Simulation summary

formula; space group; case; method; remark; result; measured
tetragonal Ir5Co3; P4/mmm, tetragonal; -; GGA-PBEsol; without LO-TO splitting; top zone-centre optical mode 275 1/cm; -
cubic HfRhPdSn; F-43m, cubic; on the lattice of HfRhNiSn; HSE; -; computed bandgap energy 0.00 eV; -
ScLuTe3; Cmc21; -; rVV10; -; wavenumber of the lowest-lying optical phonon at the Brillouin zone centre (negative if imaginary) 37.33 1/cm; -
hexagonal Sr2ZnCuAs2; P-6m2, hexagonal; -; TM; -; ΔH_f -0.72 eV/atom; -
hcp cadmium; -; -2.25% uniaxial strain along [11-20], other dimensions held; GGA-PBEsol; -; ρ(300 K) 6.4 μΩ·cm; unstrained Cd (hcp, P63/mmc): resistivity = 6.83 μΩ cm (293 K)
monoclinic Ta2Nb7; C2/m, monoclinic; +2% biaxial strain in the (100) plane, other dimensions held; r²SCAN+SOC; -; D(E) averaged from about 0.2 eV below to about 0.2 eV above E_F 1.460 states/eV per atom; -
rhombohedral scandium aluminate; R3c, rhombohedral; -; r²SCAN; -; total (electronic + ionic) dielectric constant 14.9; -
monoclinic Zn2SnTe2Se2; P2, monoclinic; at 6 GPa; r²SCAN; -; wavenumber of the lowest-lying optical phonon at the Brillouin zone centre (negative if imaginary) 48.02 1/cm; -
monoclinic K3Bi3TeS2Se3; Cm, monoclinic; -; SCAN; doubtful; harmonic mean of the directional hole effective masses 1.165 mₑ; -
monoclinic Ga4Al4P3As5; Cm, monoclinic; -; MACE-MPA-0 (machine-learned potential); -; wavenumber of the lowest-lying optical phonon at the Brillouin zone centre (negative if imaginary) 61.71 1/cm; -
monoclinic HfZr2VN4; P2/m, monoclinic; -; r²SCAN; -; "mass density 8.548 g/cm^3; mean nearest-neighbour (NN) spacing 2.228 angstrom; cell length a 5.473 angstrom; b lattice parameter 3.214 angstrom; c-axis length 5.487 angstrom; cell angle beta (conventional cell) 109.6 degrees"; -
orthorhombic NaLi2Zr3Rh3Sn3; Imm2, orthorhombic; -; GGA-PBEsol; -; "Hill shear modulus 68.31 GPa; Young's modulus (Voigt–Reuss–Hill average) 174.6 GPa; maximum phonon frequency at Γ (simulation cell) 396.5 1/cm; energy of mixing ΔE_mix (reference states: LiZrRhSn and NaZrRhSn, both in space group F-43m) 4.996 meV/atom; ν_VRH 0.278; isotropic aggregate V_P 5.261 km s⁻¹"; -
hexagonal NbAuAl; P6_3/mmc, hexagonal; -; SevenNet-l3i5 (machine-learned potential); -; ΔH_f -0.38 eV/atom; -
tetragonal HfRu2B2; I4/mmm, tetragonal; at 8 GPa; r²SCAN; -; D(E) averaged from about 0.2 eV below to about 0.2 eV above E_F 0.555 states/eV per atom; -
monoclinic InGa3Al2As6; Cm, monoclinic; -; r²SCAN; without LO-TO splitting; top zone-centre optical mode 364 1/cm; -
Ga2Al3P2Sb3; R3m; at 1.5 GPa; r²SCAN; -; wavenumber of the lowest-lying optical phonon at the Brillouin zone centre (negative if imaginary) 38.02 1/cm; -